Simulation summary

compound	space group	method	remark	result
triclinic ScTi9N9	P-1, no. 2	DFT (r2SCAN)	-	crystal density 5.20 g/cm^3; energy above the lowest-energy combination of other phases 18 meV atom⁻¹; cohesive energy (E_coh) 6.59 eV per atom; density of states at the Fermi level 0.40 per eV per atom
hexagonal KDy3S4	P6_3/mmc, no. 194	DFT (r2SCAN)	4f moments left out	net spin moment 0.0 μB/atom
Ta2MoN2	I4/mmm	DFT (r2SCAN)	-	cell volume per atom 12 Å3/atom
tetragonal La11Au12GaBi16	P-4, no. 81	DFT (PBEsol)	-	net spin moment 0.0 μB/atom
monoclinic YAl3N4(010) surface	Cm, no. 8	DFT (r2SCAN)	-	ionisation energy 4.2 eV
monoclinic Ag2InTe3(13-3) surface	Cc, no. 9	r2SCAN+rVV10	-	γ_surf 0.4 J m⁻²
monoclinic Ag2CdSiSe2S2	C2, no. 5	r2SCAN+rVV10	-	crystal density 5.12 g/cm^3; energy above the lowest-energy combination of other phases 36 meV atom⁻¹; cohesive energy (E_coh) 3.48 eV per atom
elpasolite Rb2NaYF6	-	DD-r2SCANH with spin-orbit coupling	-	computed band gap 12.5 eV